Calculated properties

Within r2SCAN, a Zn atom (bonded to 4 O; 3.19 Å from the defect) at interstitial H (charge +1; as a hydroxyl; nearest metals Ga at 2.3 Å, In at 2.5 Å, In at 2.8 Å, In at 3.1 Å and Zn at 3.2 Å) in a-InGaZnO4 model prepared by cooling at 3 K/ps (remark: not checked against measurements; a learned potential made the glass; without the cell's charged background, about 0.2 eV higher per unit of positive charge; with the core hole its sign may differ) is found to have an initial-state contribution to the Zn 1s binding energy shift from the average over Zn atoms in the defect-free film of 0.38 eV and an initial-state Zn 1s core-level binding energy shift relative to the same atom in the defect-free structure of 0.02 eV. Within r2SCAN, a Zn atom (bonded to 4 O; 3.46 Å from the defect) at an O vacancy holding two H (charge +2; as one H on metal and a hydroxyl; the missing O was bonded to 1 Ga and 3 Zn; nearest metals Ga at 1.7 Å, Zn at 2.0 Å, Zn at 2.1 Å, Zn at 2.4 Å and Ga at 3.3 Å) in amorphous In-Ga-Zn oxide (In:Ga:Zn = 1:3:6) (remark: not checked against measurements; a learned potential made the glass; includes a lasting rearrangement of the glass; without the cell's charged background, about 0.2 eV higher per unit of positive charge; with the core hole its sign may differ) is found to have an initial-state contribution to the Zn 1s binding energy shift from the average over Zn atoms in the defect-free film of 0.06 eV and an initial-state Zn 1s core-level binding energy shift relative to the same atom in the defect-free structure of 0.58 eV.